First-principles data

tantalum titanium silicide TaTi3Si4 (No. 47), point defect As_{Si} (site 2 of 2), 25% As doping
functional: GGA-PBEsol
near-Fermi-level density of states (DOS, window half-width ≈ 0.4 eV): 0.556 states/eV per atom

VTi2CN2 (No. 164), point defect Bi_{V}, 1/4 substitution
functional: GGA-PBE
near-Fermi-level density of states (DOS, window half-width ≈ 0.4 eV): 0.454 states/eV per atom
spin polarisation of the electronic states near the Fermi level: 26.91 %
total magnetization of the cell: 3.923 Bohr magnetons
highest spin moment of any atom: 1.238 Bohr magnetons

Ge2Si4C (Cm), Ga substituting for Ge (next to 2 Ge and 2 Si), 12.5% Ga
functional: r²SCAN
near-Fermi-level density of states (DOS, window half-width ≈ 0.4 eV): 0.077 states/eV per atom

zirconium titanium platinum telluride ZrTiPt2Te8 (No. 10)
functional: r²SCAN+D3(BJ)
near-Fermi-level density of states (DOS, window half-width ≈ 0.4 eV): 0.359 states/eV per atom

lanthanum aluminum iodide La2Al2I (No. 194), neutral point defect I_{i}, 40-atom supercell
functional: GGA-PBEsol
near-Fermi-level density of states (DOS, window half-width ≈ 0.4 eV): 0.525 states/eV per atom

Sn6La10ICl (No. 162)
functional: r²SCAN
near-Fermi-level density of states (DOS, window half-width ≈ 0.4 eV): 0.762 states/eV per atom
mixing enthalpy with respect to P63/mcm La5Sn3I and P63/mcm La5Sn3Cl: 3.037 meV per atom

gallium aluminum arsenide GaAl5As6 (No. 12)
functional: LDA
near-Fermi-level density of states (DOS, window half-width ≈ 0.4 eV): 0.294 states/eV per atom

Hf3S2Se3Te (No. 156), neutral point defect Li_{i}, 36-atom supercell
functional: LAK
near-Fermi-level density of states (DOS, window half-width ≈ 0.4 eV): 0.193 states/eV per atom

ullmannite (nickel antimony sulfide), neutral point defect Sb_{S}, 24-atom supercell
functional: LDA
near-Fermi-level density of states (DOS, window half-width ≈ 0.4 eV): 0.448 states/eV per atom

intermetallic RuNi (No. 166)
functional: SCAN
near-Fermi-level density of states (DOS, window half-width ≈ 0.4 eV): 1.231 states/eV per atom

CaCuP (P63/mmc), Si substituting for P, 1 in 8
functional: r²SCAN
remark: doubtful
near-Fermi-level density of states (DOS, window half-width ≈ 0.4 eV): 0.117 states/eV per atom

TiIrSi2 (P21/m)
functional: GGA-PBEsol
near-Fermi-level density of states (DOS, window half-width ≈ 0.4 eV): 0.547 states/eV per atom

ordered SnS1.5Te0.5 (No. 6)
functional: PBE+D3(BJ)
near-Fermi-level density of states (DOS, window half-width ≈ 0.4 eV): 0.171 states/eV per atom

intermetallic Cu6Ir3Pt (No. 187), point defect Pb_{Pt}, 14.3% Pb doping
functional: r²SCAN
near-Fermi-level density of states (DOS, window half-width ≈ 0.4 eV): 0.758 states/eV per atom

nickel cadmium sulfide Ni3Cd3S4 (No. 6)
functional: GGA-PBEsol
remark: doubtful
near-Fermi-level density of states (DOS, window half-width ≈ 0.4 eV): 0.376 states/eV per atom

hafnium titanium niobium carbide Hf2Ti2NbC5 (No. 44)
functional: r²SCAN+rVV10
near-Fermi-level density of states (DOS, window half-width ≈ 0.4 eV): 0.197 states/eV per atom

Ba2TiNbO6 (P4/mmm)
functional: GGA-PBEsol
near-Fermi-level density of states (DOS, window half-width ≈ 0.4 eV): 0.217 states/eV per atom
modulus of rigidity (Hill average): 107.3 GPa
VRH Young's modulus: 268.6 GPa
elastic stiffness c11: 319.6 GPa
elastic stiffness c12: 114.1 GPa
elastic stiffness c13: 104.6 GPa

TaSeTe (No. 160), point defect Bi_{Se}, 25% Bi doping
functional: PBE+D3(BJ)
near-Fermi-level density of states (DOS, window half-width ≈ 0.4 eV): 0.705 states/eV per atom

copper (Cu)
functional: LAK
near-Fermi-level density of states (DOS, window half-width ≈ 0.4 eV): 0.311 states/eV per atom

BaSrHf2Se12, sheet
functional: MS2
remark: doubtful
near-Fermi-level density of states (DOS, window half-width ≈ 0.4 eV): 0.295 states/eV per atom

RuB2 (Pmmn)
functional: AM05
near-Fermi-level density of states (DOS, window half-width ≈ 0.4 eV): 0.258 states/eV per atom

C15 HfV2 (Fd-3m), Y substituting for Hf, 1 in 8
functional: GGA-PBEsol
near-Fermi-level density of states (DOS, window half-width ≈ 0.4 eV): 1.701 states/eV per atom

tantalum niobium tungsten carbide TaNbWC3 (No. 107), neutral point defect W_{Ta}, 30-atom supercell
functional: r²SCAN
near-Fermi-level density of states (DOS, window half-width ≈ 0.4 eV): 0.363 states/eV per atom

magnesium aluminum boride MgAl3B8 (No. 191), point defect C_{B} (site 2 of 2), 3.12% C doping
functional: GGA-PBE
near-Fermi-level density of states (DOS, window half-width ≈ 0.4 eV): 0.117 states/eV per atom